{"compound": "CH3OH* → CH3* + OH* over Rh(211) precovered with acetylacetonate at 1.7 nm⁻²", "system": "1.78 nm² cell, acac: acetylacetonate", "method": "harmonic transition-state theory on RPBE//rev-vdW-DF2", "log10 of the forward rate constant in s⁻¹ (200 °C)": -5.1, "log10 of the forward rate constant in s⁻¹ (300 °C)": -1.9, "log10 of the forward rate constant in s⁻¹ (400 °C)": 0.3, "log10 of the backward rate constant in s⁻¹ (300 °C, per site at unit coverages)": -7.3, "log10 of the reaction probability per collision from the gas (300 °C, if the layer doesn't block it)": -15.9}
{"compound": "the gas-phase oxidative addition Mo(C6H6)(CO)2 + CH3OH → MoH(C6H6)(CH3O)(CO)2", "method": "ωB97M-V//ωB97X-D3(BJ)", "remark": "this method missed its lab check on transition metals' reaction enthalpies; the path may end in a higher isomer of the product", "reaction enthalpy at 298 K [kJ/mol]": -68.1, "Gibbs energy of reaction at 100 °C and 1 bar [kJ/mol]": -5.1, "Gibbs energy of reaction at 200 °C and 1 bar [kJ/mol]": 12.1, "Gibbs energy of reaction at 300 °C and 1 bar [kJ/mol]": 29.0, "Gibbs energy of reaction at 400 °C and 1 bar [kJ/mol]": 45.8}
{"compound": "amorphous In-Zn oxide (In:Zn = 5:1)", "system": "In atom (bonded to 6 O; 3.08 Å from the defect) at interstitial H (charge +1; as a hydroxyl; nearest metals In at 2.6 Å, In at 2.8 Å, In at 2.9 Å, In at 2.9 Å and In at 3.1 Å)", "method": "r²SCAN", "remark": "not checked against measurements; a learned potential made the glass; without the cell's charged background, about 0.2 eV higher per unit of positive charge; with the core hole its sign may differ", "initial-state In 1s binding-energy shift (relative to its element's mean in the defect-free film) [eV]": 0.00, "initial-state In 1s binding-energy shift (relative to the same atom without the defect) [eV]": -0.02}
{"compound": "pristine β-Si3N4(0001)", "system": "C atom (in C5HF6O2; bonded to H and 2 C, and to Si of the surface) of reacted hexafluoroacetylacetone (enol) (split into C5HF6O2 (on N and Si) and H (on N)), adsorbed at an areal density of 0.67/nm²", "method": "r2SCAN+rVV10", "remark": "the surface is metastable, as it has a lower form; other products may be lower", "bond length C-H [Å]": 1.09, "shortest bond length C-C [Å]": 1.56, "longest bond length C-C [Å]": 1.62, "bond length C-Si (to the surface) [Å]": 1.90, "height above the adsorbate-free surface's top heavy atom [Å]": 1.1}